Calculated properties

Calculations on SnPbSi₂O₈ (C2/m, #12) (on the lattice of SnGeSi2O8) with AM05 yield a theoretical band-gap energy of 2.60 eV. Calculations on strontium gold zinc silicide (Sr₂Au₂ZnSi₅) (Amm2, #38) with GGA-PBEsol (remark: doubtful) yield an enthalpy of mixing ΔH_mix from the I4mm end members SrAuZn₃ and SrAuSi₃ of 22.86 meV per atom.